Simulation summary

[r2SCAN] Ti4GaSiC2 (space group P-6m2): electric field gradient (EFG) V_zz at carbon nuclei = 0.21 ×10²¹ V/m², electric field gradient asymmetry η at the carbon nucleus = 0.00
[r2SCAN] V3CrAl2 (space group Cmmm): single-crystal elastic constant C44 = 119 GPa, single-crystal elastic constant C55 = 93.3 GPa, single-crystal elastic constant C66 = 111 GPa
[r2SCAN] HfCrAl (space group Amm2): shortest Cr–Cr bond length = 2.48 Å, nearest-neighbour bond length d(Cr–Al) = 2.55 Å, nearest-neighbour bond length d(Hf–Cr) = 2.96 Å
[r2SCAN+rVV10] Ba4AlSb4 (space group P4_2/nmc): mean net atomic charge of Ba from Bader analysis = 1.31 e, mean net atomic charge of Al from Bader analysis = 1.52 e, mean net atomic charge of Sb from Bader analysis = -1.69 e